| compound | space group | system | experiment | theory | remark | result |
|---|---|---|---|---|---|---|
| Ge4TeSe3 | R3m | - | - | r²SCAN+rVV10 | - | net magnetic moment μ 0.00 μB per atom |
| CaIrO4 | P2_1 | - | - | DFT-r2SCAN | - | largest site-resolved magnetic moment 0.82 Bohr magnetons; magnetization 0.00 T; Fermi-level spin polarization magnitude 0.00 %; magnetic energy difference ΔE = E_other − EFM (lowest-energy other order) -55 meV per magnetic atom |
| NdMg2Ga4 | Immm | - | - | DFT-r2SCAN | - | ΔEf -0.44 eV per atom |
| magnesium orthogermanate (Mg2GeO4) | Fd-3m | - | - | PBE0 | - | net magnetic moment μ 0.00 μB per atom |
| LiMg14AlO16 | P4/mmm | - | - | DFT-r2SCAN | - | ΔEf -2.97 eV per atom |
| LiGe2Te3 | C2/m | - | - | DFT-HSE06 | - | calculated direct band gap 1.34 eV; calculated Eg^SOC 0.80 eV |
| barium zinc niobate (Ba3ZnNb2O9) | P-3m1 | - | - | r²SCAN, at 300 K with vibrations | - | r2SCAN volume at 300 K including vibrational effects 13.93 A^3/atom |
| InSb2S4I | C2/m | - | - | DFT-r2SCAN | - | modulus of rigidity 17 GPa; elastic modulus (E) 42 GPa |
| low-pressure magnesium boron nitride | - | - | - | DFT-r2SCAN | - | STH level depth 0.84 eV; hole self-trapping energy 0.23 eV |
| Zr16PdAs15 | Im-3m | - | - | DFT-r2SCAN | - | net magnetic moment μ 0.00 μB per atom |
| TiP-type HfAs | P6_3/mmc | (20-21) surface plane | - | DFT-r2SCAN | - | surface energy σ 1.30 J/m² |
| weberite-type La3TaO7 | Cmcm | Sc on Ta's site | - | r²SCAN, against HSE06's band edges | - | defect acceptor level above the valence band edge 1.26 eV; ionization energy of the deepest defect level, measured from the nearer band edge 1.26 eV |
| Hf2Ti3C4 | C2/m | (001) surface plane | - | DFT-r2SCAN | - | adsorption energy E_ads of F at the r2SCAN level -3.481 eV |
| Rb7Na4LiCe4F24 | P1 | - | - | r²SCAN+U | the magnetic order is undecided | largest site-resolved magnetic moment 0.93 Bohr magnetons; magnetization 0.06 T; magnetic energy difference ΔE = E_other − EFM (lowest-energy other order) 0.0 meV per magnetic atom |
| CaZnO2 | Pnma | - | - | the study of doping limits (r²SCAN, against HSE06's band edges) | - | n-type Fermi-level limit below EC 0.26 eV; Fermi-level limit for hole doping, measured upward from the top of the valence band 0.67 eV |
| barium metavanadate (BaV2O6) | C222 | - | formation enthalpy = -2282 kJ/mol, or -2.6279 eV/atom (298 K) | DFT-HSE06 | - | ΔEf -2.72 eV per atom |